formula	space group	case	method	remark	E$_{surf}$ [J m-2]
As1 Ba1 Ga1 Rh2 (100)	I4mm	4.2 Å film	HISS	doubtful: it includes the strain energy of another functional's geometry	1.16
Nb2 Ru3 Ti1 (110)	P4/mmm	4.3 Å film	HSE06	doubtful: it includes the strain energy of another functional's geometry	2.38
Ba2 Mg1 Sr1 (110)	P4mm	12.0 Å film	r²SCAN	-	0.37
Mg1 Pt1 Sn1 (10$\bar{1}$0)	P$\bar{6}$2m	4.3 Å film	r²SCAN+D3(BJ)	-	1.29
NbMo8	I4/mmm	(110) surface, 6.7 Å film	PET-OMAD-S (machine-learned potential)	-	3.09
Au2 Ca4 Ge1 (10$\bar{1}$1)	R$\bar{3}$m	8.6 Å film	r²SCAN+rVV10	doubtful: it includes the strain energy of another functional's geometry	0.83
CaPdCd	Pnma	(001) surface, 8.4 Å film	r²SCAN+D3(BJ)-ATM	-	1.13
Cu1 V3 (010)	Cmmm	5.8 Å film	PET-MAD-S 1.6 (machine-learned potential)	-	2.50
Sc3Mn2PdGe3	Amm2	(010) surface, 22.5 Å film	vdW-DF2	not the ground state; doubtful: it includes the strain energy of another functional's geometry	1.45
Br1 Cu1 I1 Na1 (11$\bar{2}$0)	P3m1	4.3 Å film	PBEsol	-	0.13
Al1 Mn5 Nb4 (110)	P4/mmm	4.3 Å film	MACE-MPA-0 (machine-learned potential)	-	1.88
Y2RhSi2	C2/m	(010) surface, 4.2 Å film	HSE06	doubtful: it includes the strain energy of another functional's geometry	1.70
Hf1 N3 Nb1 Ti1 (11$\bar{2}$0)	P3m1	7.7 Å film	SevenNet-0 (machine-learned potential)	-	2.08
Pd1 Pt1 Sc1 Zn1 (100)	I$\bar{4}$m2	8.2 Å film	PBEsol	-	1.73
Ca3RhGa3Ge2	P-62m	(10-10) surface, 5.9 Å film	PET-OMAD-S (machine-learned potential)	-	0.98
CoNiGe	P-62m	(10-10) surface, 22.8 Å film	HSE06	doubtful: it includes the strain energy of another functional's geometry	-2.04
Pt8 Ru1 (110)	I4/mmm	5.9 Å film	PET-OMAD-S (machine-learned potential)	-	1.96
Nb2 O6 Sc1 (010)	P2$_{1}$/c	9.5 Å film	HSE06	doubtful: it includes the strain energy of another functional's geometry	0.75
Cd2Zn3Se2Te3	Cm	(010) surface, 8.6 Å film	HSE06	-	0.27
Cu5 Ir1 Zr6 (010)	Cmmm	13.6 Å film	HSE06	doubtful: it includes the strain energy of another functional's geometry	1.72
Ba1 Ca1 Te4 (100)	P4/nbm	3.4 Å film	N12	doubtful: it includes the strain energy of another functional's geometry	0.42
As2 Rh1 Sc6 (10$\bar{1}$0)	P$\bar{6}$2m	19.0 Å film	optB86b-vdW	doubtful: it includes the strain energy of another functional's geometry	1.13
Ge3 La1 Os1 (100)	I4mm	13.2 Å film	WC	doubtful: it includes the strain energy of another functional's geometry	1.33
O4 Os1 Rb2 (101)	I$\bar{4}$2m	10.2 Å film	PBEsol	-	0.11